Computed values

formula; space group; system; theory; remark; formation energy [eV]
La3IrIn3Sn2; P31m, no. 157; neutral iridium antisite on the indium site, 27-atom host supercell, chemical potentials taken from the elemental phases; r²SCAN; -; 0.96
SrMnBi2; C2, no. 5; neutral vacancy on the bismuth sublattice (8-fold site), 32-atom host supercell, chemical potentials taken from the elemental phases; MACE-MPA-0 (machine-learned potential); -; 0.72
Ti3CrN4; Pmmm, no. 47; neutral vacancy on the titanium sublattice (site 2 of 2), 32-atom host supercell, chemical potentials taken from the elemental phases; PET-OMat-S (machine-learned potential); -; 2.77
In6P5As; C2, no. 5; neutral vacancy on the indium sublattice (site 2 of 3), 36-atom host supercell, chemical potentials taken from the elemental phases; MACE-MPA-0 (machine-learned potential); -; 2.45
Sn2Si3; I-4m2; neutral Sn-on-Si antisite (site 2 of 3), 30-atom cell, Si-rich; r²SCAN; -; -0.38
CsRbAuP; Ama2; neutral He interstitial, 32-atom cell, from the pure elements; AM05; doubtful: it includes the strain energy of another functional's geometry; 0.59
Pd3Al; P4/mbm, no. 127; neutral vacancy on the palladium sublattice (site 2 of 3), 32-atom cell, Al-rich growth conditions; HSE; doubtful: it includes the strain energy of another functional's geometry; 0.41
MnNi14Sn; P4/mmm, no. 123; neutral vacancy on the nickel sublattice (site 2 of 5), 32-atom host supercell, chemical potentials taken from the elemental phases; r²SCAN; doubtful; 1.45
BaLaTi2O6; P4/mmm; neutral N interstitial, 30-atom cell, from the pure elements; SevenNet-l3i5 (machine-learned potential); -; 2.41
TaMo3Se7Te; P3m1, no. 156; neutral vacancy on the molybdenum sublattice (site 1 of 3), 36-atom host supercell, chemical potentials taken from the elemental phases; SG4; doubtful: it includes the strain energy of another functional's geometry; 4.23
Pt8Ag; I4/mmm, no. 139; neutral vacancy on the platinum sublattice (next to 2 Ag and 8 Pt), 27-atom cell, Pt-rich growth conditions; r²SCAN; -; 0.87
CaMg8Rh4; C2/m, no. 12; neutral vacancy on the magnesium sublattice (next to 6 Mg and 4 Rh), 26-atom host supercell, chemical potentials taken from the elemental phases; PET-OMAD-S (machine-learned potential); -; 1.70